DFT results

With WC, we obtain for Zn$_{3}$CaBa$_{2}$O$_{3}$S$_{3}$ [No. 146] (remark: doubtful: it includes the strain energy of another functional's geometry) an excess enthalpy over a mechanical mixture of P3m1 BaZnOS and P3m1 CaZnOS of -4.501 meV per atom.